Computed values

Task: estimate the r2SCAN ΔSCF on r2SCAN+rVV10 geometries result for a surface Ir atom (bonded to 9 Ir, and to C of the adsorbate; 0.1 Å above the adsorbate-free surface's top heavy atom) beside intact adsorbed CF3COOH on bare Ir(111) (coverage 0.98 per nm²) (remark: its lab check passed, but had no case like this).
Answer: core-level Ir 4f7/2 binding energy (from the Fermi level, calibrated to one measured line) 60.50 eV, core-level Ir 4f7/2 binding-energy shift (relative to the substrate's own line) -0.31 eV, initial-state part of the Ir 4f7/2 shift (relative to the substrate's own line) -0.49 eV and final-state (screening) part of the Ir 4f7/2 shift (relative to the substrate's own line) 0.18 eV